First-principles data

ScTa5Nb10C8 (Cm), far pair by r2SCAN+SOC => density of states within about 0.4 eV of the Fermi level 0.430 states/eV per atom
Nb14MoRh (P4/mmm), W substituting for Nb (site 1 of 5), 1 in 28 by HSE06 => density of states within about 0.4 eV of the Fermi level 0.841 states/eV per atom
NaTi15Al8N8 (P3m1) by LDA => density of states within about 0.4 eV of the Fermi level 0.445 states/eV per atom
TaWCr2 (P4/mmm) by MS-PBEl => density of states within about 0.4 eV of the Fermi level 0.621 states/eV per atom
NbNi14Zn (P4/mmm), neutral Ni vacancy (site 2 of 5), 32-atom cell by r²SCAN => density of states within about 0.4 eV of the Fermi level 0.921 states/eV per atom, spin polarisation near the Fermi level -63.84 %, net spin moment of the cell 13.68 μB, largest spin moment on one atom 0.982 μB
Ca3LaPt8 (Cm) by TM => density of states within about 0.4 eV of the Fermi level 0.599 states/eV per atom
Ni4Pt3Fe6Mn (P4mm, tetragonal) by r²SCAN => density of states within about 0.4 eV of the Fermi level 0.671 states/eV per atom, spin polarisation near the Fermi level -55.86 %, largest spin moment on one atom 3.714 μB
In3CuAgAu (C2/m, monoclinic), neutral Cu vacancy, periodic cell with 36 atoms by r2SCAN+rVV10 => density of states within about 0.4 eV of the Fermi level 0.326 states/eV per atom
GaAuZr (Pnma, orthorhombic) by PBEsol => density of states within about 0.4 eV of the Fermi level 0.390 states/eV per atom
Sn3Pt2MgSr2 (Cm, monoclinic), Cd dopant on a Sn site (site 3 of 3), substituted fraction x = 1/12 by HSE06 => density of states within about 0.4 eV of the Fermi level 0.347 states/eV per atom
AgNiCa2C (P4/mmm, tetragonal), Li dopant on a Ni site, 25% Li substitution by HSE06 => density of states within about 0.4 eV of the Fermi level 0.318 states/eV per atom
Pt7Mo (I4/mmm, tetragonal), neutral Pt vacancy (next to 12 Pt), periodic cell with 40 atoms by r²SCAN => density of states within about 0.4 eV of the Fermi level 1.099 states/eV per atom
RuMg3 (I4/mmm, tetragonal), neutral antisite Ru on the Mg sublattice (site 2 of 3), periodic cell with 32 atoms by r2SCAN+SOC => density of states within about 0.4 eV of the Fermi level 0.611 states/eV per atom
C15 Cr2Nb (Fd-3m, cubic), Pd dopant on a Cr site, substituted fraction x = 1/16 by HSEsol => density of states within about 0.4 eV of the Fermi level 0.716 states/eV per atom
Mg4IrCu3 (P4/mmm) by PBEsol => density of states within about 0.4 eV of the Fermi level 0.375 states/eV per atom
Mn3LaGe2 (P6_3/mmc, hexagonal), Cu dopant on a Mn site (7-fold site), 16.7% Cu substitution by MGGAC (remark: doubtful: the result may owe much to the strain of another method's geometry) => density of states within about 0.4 eV of the Fermi level 0.715 states/eV per atom, spin polarisation near the Fermi level -40.69 %, net spin moment of the cell 19.18 μB
YSrSb (I4/mmm, tetragonal), P dopant on a Sb site, 10% P substitution by GAM => density of states within about 0.4 eV of the Fermi level 1.005 states/eV per atom
PtCo2Rh (P4/mmm, tetragonal), neutral H interstitial, periodic cell with 32 atoms by PBEsol => density of states within about 0.4 eV of the Fermi level 1.331 states/eV per atom, spin polarisation near the Fermi level -23.25 %, net spin moment of the cell 35.42 μB, largest spin moment on one atom 1.793 μB
Cu8YMg3 (Cm, monoclinic), neutral antisite Mg on the Cu sublattice (site 4 of 4), periodic cell with 36 atoms by HSE06 => density of states within about 0.4 eV of the Fermi level 0.385 states/eV per atom
MnAl (P4/mmm), Sc substituting for Mn, 1 in 16 by HSE06 (remark: doubtful: it relaxed to a cell whose proportions differ from the given one's by over 8%) => density of states within about 0.4 eV of the Fermi level 0.384 states/eV per atom, spin polarisation near the Fermi level -25.73 %, net spin moment of the cell 57.84 μB, largest spin moment on one atom 4.244 μB
TaVC2 (P3, trigonal), Nb dopant on a Ta site (site 3 of 3), substituted fraction x = 1/9 by HSE12s+SOC => density of states within about 0.4 eV of the Fermi level 0.357 states/eV per atom
InLa5Te4 (I4/m, tetragonal), neutral Te vacancy, periodic cell with 30 atoms by vdW-DF3-opt1 => density of states within about 0.4 eV of the Fermi level 0.617 states/eV per atom
Ti2HfN4 (Cmcm, orthorhombic), neutral N vacancy (next to 4 Ti), periodic cell with 42 atoms by r²SCAN => density of states within about 0.4 eV of the Fermi level 0.099 states/eV per atom
3R-TiLiS2, Br dopant on a S site, 12.5% Br substitution by PBEsol+SOC => density of states within about 0.4 eV of the Fermi level 0.555 states/eV per atom